{"formula": "Pb2MgMoO6", "sg": "C2/m, #12", "xc": "PBEsol", "mean distance from the Pb site to its 12 nearest neighbours [Å]": 2.814}